Simulation summary

formula  space group  theory  incompressibility [GPa]
Cu$_{6}$NiPt$_{5}$  Immm  PET-OMat-S (machine-learned potential)  184